r2SCAN predicts that a Ga atom (bonded to 4 O; 3.89 Å from the defect) at interstitial H (charge -1; as H on metal; nearest metals Ga at 1.6 Å, Ga at 2.6 Å, Ga at 2.7 Å, Ga at 2.8 Å and Zn at 2.9 Å) in gallium zinc oxide (amorphous, 5 Ga per 1 Zn) (remark: not checked against measurements; a learned potential made the glass; usually not the lowest form at this charge; without the cell's charged background, about 0.2 eV higher per unit of positive charge; with the core hole its sign may differ) has an initial-state chemical shift of the Ga 1s binding energy from its mean in the defect-free film of -0.10 eV and an initial-state ΔBE(Ga 1s) vs. the same atom without the defect of -0.07 eV.

r2SCAN gives a Ga atom (bonded to 4 O; 3.01 Å from the defect) at interstitial H (charge -1; as H on metal; nearest metals Ga at 1.5 Å, Ga at 2.5 Å, Ga at 3.0 Å, Ga at 3.1 Å and Ga at 3.3 Å) in amorphous In-Ga oxide (In:Ga = 1:2) (remark: not checked against measurements; a learned potential made the glass; usually not the lowest form at this charge; without the cell's charged background, about 0.2 eV higher per unit of positive charge; with the core hole its sign may differ) an initial-state chemical shift of the Ga 1s binding energy from its mean in the defect-free film of 0.05 eV and an initial-state ΔBE(Ga 1s) vs. the same atom without the defect of -0.04 eV.

r2SCAN predicts that a Ga atom (bonded to 4 O; 2.93 Å from the defect) at an O vacancy holding two H (charge +2; as one H on metal and a hydroxyl; the missing O was bonded to 2 Ga and 1 Zn; nearest metals Ga at 1.9 Å, Ga at 2.2 Å, Zn at 2.6 Å, Ga at 3.0 Å and Ga at 3.6 Å) in amorphous 1:4:1 indium-gallium-zinc oxide (remark: not checked against measurements; a learned potential made the glass; without the cell's charged background, about 0.2 eV higher per unit of positive charge; with the core hole its sign may differ) has an initial-state chemical shift of the Ga 1s binding energy from its mean in the defect-free film of -0.04 eV and an initial-state ΔBE(Ga 1s) vs. the same atom without the defect of 0.13 eV.

r2SCAN predicts that a Ga atom (bonded to 4 O; 3.89 Å from the defect) at an O vacancy with one H 4.1 Å away (charge -1; as H on metal; the missing O was bonded to 2 Ga and 1 Zn; the metals nearest to the vacant site are In at 2.0 Å, In at 2.1 Å, In at 2.4 Å, Ga at 2.8 Å and Ga at 3.5 Å) in amorphous InGaZnO₄ (remark: not checked against measurements; a learned potential made the glass; it may ionize in a larger cell; metals trap two of the electrons, and in HSE06 such forms are almost never as stable as charge +1; without the cell's charged background, about 0.2 eV higher per unit of positive charge; with the core hole its sign may differ) has an initial-state chemical shift of the Ga 1s binding energy from its mean in the defect-free film of 0.19 eV and an initial-state ΔBE(Ga 1s) vs. the same atom without the defect of -0.29 eV.

r2SCAN predicts that a Ga atom (bonded to 4 O; 2.56 Å from the defect) at interstitial H (charge +1; as a hydroxyl; nearest metals Ga at 2.4 Å, Ga at 2.6 Å, Zn at 2.6 Å, Ga at 2.6 Å and Zn at 3.2 Å) in amorphous Ga-Zn oxide (Ga:Zn = 2:1) (remark: not checked against measurements; a learned potential made the glass; without the cell's charged background, about 0.2 eV higher per unit of positive charge; with the core hole its sign may differ) has an initial-state chemical shift of the Ga 1s binding energy from its mean in the defect-free film of -0.02 eV and an initial-state ΔBE(Ga 1s) vs. the same atom without the defect of 0.34 eV.

r2SCAN gives a Ga atom (bonded to 5 O; 2.27 Å from the defect) at interstitial H (charge +1; as a hydroxyl; nearest metals Zn at 2.2 Å, Ga at 2.3 Å, Zn at 2.4 Å, Zn at 2.6 Å and Ga at 2.6 Å) in gallium zinc oxide (amorphous, 1 Ga per 1 Zn) (remark: not checked against measurements; a learned potential made the glass; without the cell's charged background, about 0.2 eV higher per unit of positive charge; with the core hole its sign may differ) an initial-state chemical shift of the Ga 1s binding energy from its mean in the defect-free film of 0.10 eV and an initial-state ΔBE(Ga 1s) vs. the same atom without the defect of 0.25 eV.

r2SCAN gives a Ga atom (bonded to 4 O; 3.92 Å from the defect) at an O vacancy (charge +2; the missing O was bonded to 3 Ga; nearest metals Ga at 1.8 Å, Ga at 2.0 Å, Ga at 2.3 Å, Ga at 2.5 Å and Ga at 3.2 Å) in indium gallium oxide (amorphous, 1 In per 5 Ga) (remark: not checked against measurements; a learned potential made the glass; includes a lasting rearrangement of the glass; without the cell's charged background, about 0.2 eV higher per unit of positive charge; with the core hole its sign may differ) an initial-state chemical shift of the Ga 1s binding energy from its mean in the defect-free film of 0.26 eV and an initial-state ΔBE(Ga 1s) vs. the same atom without the defect of 0.06 eV.

r2SCAN gives a Ga atom (bonded to 4 O; 3.65 Å from the defect) at an O vacancy holding one H (charge +1; as H on metal; the missing O was bonded to 3 Ga; nearest metals Ga at 1.8 Å, Ga at 2.2 Å, Ga at 2.3 Å, Ga at 3.1 Å and Ga at 3.6 Å) in amorphous Ga₂O₃ (remark: not checked against measurements; a learned potential made the glass; without the cell's charged background, about 0.2 eV higher per unit of positive charge; with the core hole its sign may differ) an initial-state chemical shift of the Ga 1s binding energy from its mean in the defect-free film of 0.24 eV and an initial-state ΔBE(Ga 1s) vs. the same atom without the defect of -0.06 eV.

r2SCAN gives a Ga atom (bonded to 4 O; 3.49 Å from the defect) at an O vacancy holding two H (charge +2; as one H on metal and a hydroxyl; the missing O was bonded to 2 In, 1 Ga and 1 Zn; nearest metals Zn at 2.0 Å, In at 2.2 Å, In at 2.3 Å, Ga at 2.5 Å and In at 3.4 Å) in amorphous 1:2:1 indium-gallium-zinc oxide (remark: not checked against measurements; a learned potential made the glass; without the cell's charged background, about 0.2 eV higher per unit of positive charge; with the core hole its sign may differ) an initial-state chemical shift of the Ga 1s binding energy from its mean in the defect-free film of -0.21 eV and an initial-state ΔBE(Ga 1s) vs. the same atom without the defect of 0.19 eV.

r2SCAN gives a Ga atom (bonded to 4 O and 1 H; to 4 O without the defect; 1.92 Å from the defect) at an O vacancy holding two H (charge +2; as one H on metal and a hydroxyl; the missing O was bonded to 2 Ga and 1 Zn; nearest metals Ga at 1.9 Å, Ga at 1.9 Å, Ga at 2.9 Å, Zn at 3.0 Å and Zn at 3.3 Å) in gallium zinc oxide (amorphous, 1 Ga per 2 Zn) (remark: not checked against measurements; a learned potential made the glass; without the cell's charged background, about 0.2 eV higher per unit of positive charge; with the core hole its sign may differ) an initial-state chemical shift of the Ga 1s binding energy from its mean in the defect-free film of 0.79 eV and an initial-state ΔBE(Ga 1s) vs. the same atom without the defect of 0.31 eV.

r2SCAN predicts that a Ga atom (bonded to 4 O; 3.77 Å from the defect) at an O vacancy holding two H (charge +2; as one H on metal and a hydroxyl; the missing O was bonded to 2 In and 1 Ga; nearest metals Ga at 1.8 Å, In at 2.3 Å, In at 2.9 Å, In at 3.7 Å and Ga at 3.7 Å) in indium gallium oxide (amorphous, 1 In per 1 Ga) (remark: not checked against measurements; a learned potential made the glass; without the cell's charged background, about 0.2 eV higher per unit of positive charge; with the core hole its sign may differ) has an initial-state chemical shift of the Ga 1s binding energy from its mean in the defect-free film of 0.09 eV and an initial-state ΔBE(Ga 1s) vs. the same atom without the defect of -0.09 eV.